Computed values

Crystal	Space group	System	Method	Result
La2NiGaO6	C2/m	-	r2SCAN+U	shear elastic modulus 63 GPa; E 167 GPa
Al₂BiIrPd₃	#129	-	DFT-PBEsol	volume 16 A^3/atom
N₂NaTa	#189	-	DFT-r2SCAN	magnetic moment 0.0 μB per atom
C₂TaU	#166	neutral vacant C site	DFT-r2SCAN	change in total cell magnetization due to one vacancy 1.31 μ_B